DFT results

Compound  Space group  Case  Functional  Remark  Substitution energy [eV]
Pb₂SnSe₃  P-3m1  indium atom occupying a tin lattice site, 1 in 4  DFT-PBE  -  0.24
GeSi7  P-42m  P substituting for Ge, under -2.25% of biaxial strain in the (001) plane, 1 in 4  DFT-PBE  doubtful: it includes the strain energy of another functional's geometry  -0.06
GeSi₄C  P3m1  antimony atom occupying a germanium lattice site, 1 in 4  optB88-vdW  doubtful: it includes the strain energy of another functional's geometry  0.68
B₂AlAsSb₂  P3m1  phosphorus atom occupying an arsenic lattice site, 1 in 4  PET-OMAD-S (machine-learned potential)  -  -0.59
NbP  I4₁md  tin atom occupying a phosphorus lattice site, 1 in 18  DFT-r2SCAN  doubtful: it includes the strain energy of another functional's geometry  3.45
KLaHf₂O₆  I-42m  sodium atom occupying a potassium lattice site, 1 in 4  DFT-r2SCAN  -  0.23
Li₂ZrTeO₆  R3  vanadium atom occupying a tellurium lattice site, 1 in 4  DFT-PBE  doubtful  -2.28
Ge₃N₄  I-43d  tin atom occupying a germanium lattice site, 1 in 12  PW91  doubtful: it includes the strain energy of another functional's geometry  0.98
pyrite-type CuS₂  -  selenium atom occupying a sulfur lattice site, 1 in 16  DFT-PBEsol  -  0.24
ZrAg₅Sn₂  Pmm2  cadmium atom occupying a tin lattice site (site 1 of 2), 1 in 8  DFT (LDA)  doubtful: it includes the strain energy of another functional's geometry  -0.02
Ge₇Si₅  P3m1  gallium atom occupying a silicon lattice site (site 4 of 5), 1 in 15  PET-OMat-S (machine-learned potential)  -  0.20
alpha-quartz GeO₂  -  bromine atom occupying an oxygen lattice site, 1 in 18  MACE-MPA-0 (machine-learned potential)  -  3.05